Within HSE06 hybrid DFT, the N_O-C_O complex in α-quartz SiO₂ [P3₂21] (charge 0, spin 1/2, about C1 symmetry, nucleus: O with 2 Si at 1.61 to 1.62 Å, 2.75 Å from the atom with the most spin) is found to have an atomic p spin population ρ_p (PAW sphere) of 0.014 electrons. Within HSE06 hybrid DFT, the Hᵢ-Mg_Al complex in alpha-Al₂O₃ [R-3c] (charge +1, spin 1/2, about C1 symmetry, nucleus: O with 4 Al at 1.87 to 2.03 Å, 2.46 Å from the atom with the most spin) (remark: this charge is never the stable one) is found to have an atomic p spin population ρ_p (PAW sphere) of 0.113 electrons. The point defect Cu_Si in Si₂N₂O [Cmc2₁] (charge 0, spin 3/2, about C1 symmetry, nucleus: N with 2 Si at 1.68 to 1.69 Å and 1 Cu at 1.87 Å, 1.87 Å from the atom with the most spin) was studied in HSE06 hybrid DFT, where its atomic p spin population ρ_p (PAW sphere) equals 0.192 electrons. Within HSE06 hybrid DFT, the Hᵢ-V_N complex in GaN (charge +1, spin 1/2, about Cs symmetry, nucleus: N with 4 Ga at 1.90 to 1.96 Å, 3.89 Å from the atom with the most spin, mean of 2 alike) (remark: this charge is never the stable one) is found to have an atomic p spin population ρ_p (PAW sphere) of 0.004 electrons. Within HSE06 hybrid DFT, Mg on Hf's site next to a vacancy of O in monoclinic HfO2 [P21/c] (charge -1, spin 1/2, on the O site with 3 Hf at a mean 2.08 Å, about C1 symmetry, nucleus: O with 3 Hf at 2.05 to 2.11 Å, 2.11 Å from the atom with the most spin) is found to have an atomic p spin population ρ_p (PAW sphere) of 0.008 electrons. Within HSE06 hybrid DFT, the Zn_Ga-N_O complex in InGaZnO₄ [P2/m] (Ga and Zn ordered in rows, charge +3, spin 1/2, on the O site with 1 Ga and 3 In at a mean 2.15 Å, about C1 symmetry, nucleus: N with 2 O at 1.34 to 1.35 Å and 1 In at 2.28 Å, part of the defect and with the most spin) is found to have an atomic p spin population ρ_p (PAW sphere) of 0.454 electrons. Within HSE06 hybrid DFT, Cl on N's site in wurtzite AlN [P63mc] (charge -1, spin 1/2, about Cs symmetry, nucleus: N with 4 Al at 1.88 to 1.99 Å, 1.99 Å from the atom with the most spin, mean of 2 alike) is found to have an atomic p spin population ρ_p (PAW sphere) of 0.012 electrons. Within HSE06 hybrid DFT, C on O's site in monoclinic ZrO2 [P21/c] (charge -1, spin 1/2, on the O site with 4 Zr at a mean 2.21 Å, about C1 symmetry, nucleus: O with 4 Zr at 2.16 to 2.25 Å, 2.69 Å from the atom with the most spin) (remark: this charge is never the stable one) is found to have an atomic p spin population ρ_p (PAW sphere) of 0.022 electrons. Interstitial Ti in β-Si3N4 [P63/m] (charge +1, spin 3/2, about S6 symmetry, nucleus: N with 3 Si at 1.73 to 1.74 Å, 3.28 Å from the atom with the most spin, mean of 6 alike) was studied in HSE06 hybrid DFT, where its atomic p spin population ρ_p (PAW sphere) equals 0.007 electrons. Within HSE06 hybrid DFT, the V_Zn-Cu_Zn complex in ZnO (charge +1, spin 2, about C1 symmetry, nucleus: O with 3 Zn at 2.00 to 2.02 Å, 3.87 Å from the atom with the most spin) (remark: the ground state is unsure; sensitive to the k-mesh) is found to have an atomic p spin population ρ_p (PAW sphere) of 0.676 electrons. The point defect Nᵢ in ordered Hf₀.₅Zr₀.₅O₂ [Pc] (polar orthorhombic phase, Hf and Zr in alternate (001) planes, charge 0, spin 1/2, about C1 symmetry, nucleus: O with 2 Hf at 2.06 to 2.16 Å and 1 Zr at 2.11 Å, 2.59 Å from the atom with the most spin) was studied in HSE06 hybrid DFT, where its atomic p spin population ρ_p (PAW sphere) equals 0.023 electrons.